Computed values

At the r2SCAN meta-GGA level, HfMo3N4 in P2/m shows a shortest Mo–X distance (X in the first shell) of 2.176 Å and a distance from Mo to its farthest first-shell neighbor of 2.214 Å.
At the DFT (PBE) level, tetragonal PbTiO3 in P4mm (-3% uniaxial strain along [100]) shows a c lattice constant of 4.874 Å, a mass density of 7.154 g/cm³, an average distance from each atom to its closest neighbor of 1.986 Å, a shortest O–X distance (X in the first shell) of 1.745 Å, a distance from O to its farthest first-shell neighbor of 2.007 Å and a mean transverse normal strain of 1.499 %. In the lab, unstrained PbTiO3 (P4mm) shows a density of 7.9 g/cm³ (single crystal). In the lab, unstrained PbTiO3 (tetragonal, P4mm) shows a = 3.897, c = 4.144 Å.